1. GaGe$_{2}$ (space group #141), wavelength: 830, thickness: 10: r²SCAN minimum plasma frequency over polarization directions 3.61 eV, plasma frequency anisotropy ω$_{p}$,mid/ω$_{p}$,max along the principal axes 1, reflectance at 830 nm 64 %, quasi-static Q$_{LSPR}$ (−ε$_{1}$/ε$_{2}$) at 830 nm 0.59, L* colour parameter 61, CIELAB a* 12
2. K$_{6}$ThB$_{48}$ (space group #221): r²SCAN minimum plasma frequency over polarization directions 3.82 eV, plasma frequency anisotropy ω$_{p}$,mid/ω$_{p}$,max along the principal axes 1, total solar absorptance of a smooth, flat surface 55 %, light transmittance τ$_{v}$ of a layer of thickness 200 nm under daylight illumination 28 %, quasi-static Q$_{LSPR}$ (−ε$_{1}$/ε$_{2}$) at 555 nm 0.00, reflectance at 555 nm 13 %